First-principles data

CsTlRuF6 (space group Imm2, orthorhombic) by r2SCAN meta-GGA -> ΔH_f -2.3 eV/atom
Ca4Zn3In (space group I4/mmm, tetragonal) by r2SCAN meta-GGA -> ΔH_f -0.3 eV/atom
VAl12 (space group Im-3, cubic) by r2SCAN meta-GGA -> ΔH_f -0.1 eV/atom
TiRh3Ge2 (space group P63/mmc) by r2SCAN meta-GGA -> ΔH_f -0.7 eV/atom
TlCaAsI6 (space group P312, trigonal) by r2SCAN+rVV10 -> ΔH_f -0.8 eV/atom
CaTmInCl6 (space group P-31c, trigonal) by r2SCAN+rVV10 -> ΔH_f -2.3 eV/atom
CsCdAsO4 (space group P21/m, monoclinic) by r2SCAN meta-GGA -> ΔH_f -1.6 eV/atom
Ba5Bi3Cl (space group I4/mcm, tetragonal) by r2SCAN+rVV10 -> ΔH_f -1.4 eV/atom
C3H10Mn2N2Se2 (space group Cmc21, orthorhombic) by r2SCAN+rVV10 -> ΔH_f -0.4 eV/atom
Pb2BiInS5 (space group Cmc21, orthorhombic) by r2SCAN+rVV10 -> ΔH_f -0.6 eV/atom
ordered Ba0.5Ca0.5F (space group R-3m, rhombohedral) by r2SCAN meta-GGA -> ΔH_f -3.1 eV/atom
Tl3Ce3ScS8 (space group R-3m, rhombohedral) by r2SCAN+rVV10 -> ΔH_f -1.7 eV/atom